Simulation summary

With PBEsol, we obtain for the (10-10) surface of Pd5Ni (space group R32) (5.4 Å film) a magnetic moment per atom of 0.47 Bohr magnetons per atom. Calculations on the (001) facet of CoPt2 (space group No. 141) (5.7 Å film) with PBEsol+SOC yield a magnetic moment per atom of 0.92 Bohr magnetons per atom.